DFT results

formula  symmetry  method  remark  result
rhombohedral ordered Cd0.8Hg0.2S0.6Se0.4  R3m  Stillinger-Weber (force field)  -  shear modulus (VRH average) 33.48 GPa; Hill-averaged Young's modulus 84.52 GPa; elastic stiffness coefficient c11 107.0 GPa; elastic stiffness coefficient c12 37.00 GPa; elastic stiffness coefficient c13 33.71 GPa; elastic stiffness coefficient c33 110.5 GPa
monoclinic PtCoMn4 intermetallic  P2_1/m  PET-OMat-S (machine-learned potential)  -  shear modulus (VRH average) 71.64 GPa; Hill-averaged Young's modulus 175.6 GPa; highest zone-center phonon frequency of the computed cell 250.0 cm-1; Poisson's ratio (Voigt–Reuss–Hill average) 0.226; polycrystalline longitudinal sound velocity 4.393 km s⁻¹; speed of sound (shear waves, polycrystal) 2.615 km s⁻¹
rhombohedral TiP2S6  R3  PET-MAD-S 1.6+D3(BJ) (machine-learned potential)  -  shear modulus (VRH average) 15.63 GPa; Hill-averaged Young's modulus 38.28 GPa; elastic stiffness coefficient c11 74.35 GPa; elastic stiffness coefficient c12 18.95 GPa; elastic stiffness coefficient c13 2.60 GPa; elastic stiffness coefficient c33 33.41 GPa
rhombohedral Zr2Nb3Fe intermetallic  R-3m  MACE-MPA-0 (machine-learned potential)  doubtful: it relaxed to a cell whose proportions differ from the given one's by over 8%  shear modulus (VRH average) 45.73 GPa; Hill-averaged Young's modulus 123.5 GPa; elastic stiffness coefficient c11 217.6 GPa; elastic stiffness coefficient c12 123.8 GPa; elastic stiffness coefficient c13 104.7 GPa; elastic stiffness coefficient c33 158.7 GPa
rhombohedral Pt3Cu2 intermetallic  R-3m  MEAM (force field)  -  shear modulus (VRH average) 55.36 GPa; Hill-averaged Young's modulus 152.7 GPa; elastic stiffness coefficient c11 339.6 GPa; elastic stiffness coefficient c12 193.0 GPa; elastic stiffness coefficient c13 161.4 GPa; elastic stiffness coefficient c33 234.7 GPa
LiNbO3-type TiMgO3  R3c  MACE-MPA-0+D3(BJ) (machine-learned potential)  -  shear modulus (VRH average) 81.29 GPa; Hill-averaged Young's modulus 209.1 GPa; elastic stiffness coefficient c11 307.6 GPa; elastic stiffness coefficient c12 122.7 GPa; elastic stiffness coefficient c13 91.58 GPa; elastic stiffness coefficient c33 252.6 GPa
YNbN2O  Pmc21  MACE-MPA-0 (machine-learned potential)  -  shear modulus (VRH average) 46.55 GPa; Hill-averaged Young's modulus 123.5 GPa; Poisson's ratio (Voigt–Reuss–Hill average) 0.326; polycrystalline longitudinal sound velocity 5.691 km s⁻¹; speed of sound (shear waves, polycrystal) 2.892 km s⁻¹; Debye temperature ΘD from the average sound velocity 405.5 K
cubic cobalt gallium selenide Co4GaSe8  F-43m  PET-OMat-S (machine-learned potential)  -  shear modulus (VRH average) 28.67 GPa; Hill-averaged Young's modulus 74.21 GPa; elastic stiffness coefficient c11 91.17 GPa; elastic stiffness coefficient c12 44.51 GPa; elastic stiffness coefficient c44 32.91 GPa; Poisson's ratio (Voigt–Reuss–Hill average) 0.294